detailed balance with unit sticking on r²SCAN+rVV10//rev-vdW-DF2 predicts that CH3CH(CH3)NH2 adsorbate on Ni2Al3(10-11), Al-terminated (remark: the same calculation in rev-vdW-DF2 missed its lab check on binding energies) has a log10 k_des (s⁻¹) at 200 °C of 2.5, a log10 k_des (s⁻¹) at 300 °C of 4.9 and a log10 k_des (s⁻¹) at 400 °C of 6.6.

detailed balance with unit sticking on rev-vdW-DF2 gives Al(CH3)2Cp adsorbed on Al-terminated NiAl(100) (remark: this method missed its lab check on binding energies; an adsorbate's ring lies on the surface, and has nearly left its metal) a log10 k_des (s⁻¹) at 200 °C of -8.9, a log10 k_des (s⁻¹) at 300 °C of -3.8 and a log10 k_des (s⁻¹) at 400 °C of -0.3.

detailed balance with unit sticking on r²SCAN+rVV10//rev-vdW-DF2 predicts that HN(CH3)2 adsorbed on Al/Ru-terminated RuAl(110) (remark: the same calculation in rev-vdW-DF2 missed its lab check on binding energies; the slab's lower magnetic state isn't used) has a log10 k_des (s⁻¹) at 200 °C of 2.8, a log10 k_des (s⁻¹) at 300 °C of 5.2 and a log10 k_des (s⁻¹) at 400 °C of 6.9.

detailed balance with unit sticking on r²SCAN+rVV10//rev-vdW-DF2 gives the HBr–TiSi2(131) adsorption system (Strukturbericht C54 substrate, Si/Ti termination, Miller indices in the a < b < c setting) (remark: the same calculation in rev-vdW-DF2 missed its lab check on binding energies; some starts fell apart, so it may be short-lived) a log10 k_des (s⁻¹) at 200 °C of 7.2, a log10 k_des (s⁻¹) at 300 °C of 8.4 and a log10 k_des (s⁻¹) at 400 °C of 9.2.

detailed balance with unit sticking on optB88-vdW//rev-vdW-DF2 predicts that SiH3N(C(CH3)(NCH(CH3)2))(CH(CH3)2) adsorbed on Ni/Si-terminated NiSi(010) (axes b < a < c) (remark: the same calculation in rev-vdW-DF2 missed its lab check on binding energies; a lower, chelated state may have been missed) has a log10 k_des (s⁻¹) at 200 °C of -2.6, a log10 k_des (s⁻¹) at 300 °C of 1.5 and a log10 k_des (s⁻¹) at 400 °C of 4.4.

detailed balance with unit sticking on r²SCAN+rVV10//rev-vdW-DF2 predicts that Al(C2H5)2(dmap) adsorbed on Al/Cu-terminated η2-CuAl(001) (axes b < c < a) (dmap: 1-dimethylamino-2-propoxide) (remark: the same calculation in rev-vdW-DF2 missed its lab check on binding energies) has a log10 k_des (s⁻¹) at 200 °C of -5.4, a log10 k_des (s⁻¹) at 300 °C of -1.1 and a log10 k_des (s⁻¹) at 400 °C of 1.8.

detailed balance with unit sticking on optB88-vdW//rev-vdW-DF2 predicts that SiCl3F adsorbed on the Si/Ti termination of Ti5Si3(0001) (remark: the same calculation in rev-vdW-DF2 missed its lab check on binding energies; the program warned about an electronic state) has a log10 k_des (s⁻¹) at 200 °C of -8.0, a log10 k_des (s⁻¹) at 300 °C of -3.7 and a log10 k_des (s⁻¹) at 400 °C of -0.8.

detailed balance with unit sticking on rev-vdW-DF2 predicts that AlCp adsorbed on Al-terminated D023-ZrAl3(110) (remark: this method missed its lab check on binding energies) has a log10 k_des (s⁻¹) at 200 °C of -2.1, a log10 k_des (s⁻¹) at 300 °C of 1.0 and a log10 k_des (s⁻¹) at 400 °C of 3.2.

detailed balance with unit sticking on optB88-vdW//rev-vdW-DF2 gives H2O adsorbed on Al/Cu-terminated θ-CuAl2(101) (remark: the same calculation in rev-vdW-DF2 missed its lab check on binding energies) a log10 k_des (s⁻¹) at 200 °C of 10.3, a log10 k_des (s⁻¹) at 300 °C of 11.1 and a log10 k_des (s⁻¹) at 400 °C of 11.7.

detailed balance with unit sticking on rev-vdW-DF2 predicts that the SiH3N(C(CH3)(NCH3))(CH3) fragment on Co–Si-terminated CoSi2 (110) (remark: this method missed its lab check on binding energies; some starts fell apart, so it may be short-lived) has a log10 k_des (s⁻¹) at 200 °C of 9.7, a log10 k_des (s⁻¹) at 300 °C of 11.4 and a log10 k_des (s⁻¹) at 400 °C of 12.6.

detailed balance with unit sticking on rev-vdW-DF2 gives SiH3Br on Si-terminated HfSi(210) (b < c < a setting) (remark: this method missed its lab check on binding energies; some starts fell apart, so it may be short-lived) a log10 k_des (s⁻¹) at 200 °C of -1.8, a log10 k_des (s⁻¹) at 300 °C of 1.4 and a log10 k_des (s⁻¹) at 400 °C of 3.6.

detailed balance with unit sticking on rev-vdW-DF2 predicts that PH3 on Rh(100) (remark: this method missed its lab check on binding energies) has a log10 k_des (s⁻¹) at 200 °C of -2.5, a log10 k_des (s⁻¹) at 300 °C of 0.6 and a log10 k_des (s⁻¹) at 400 °C of 2.7.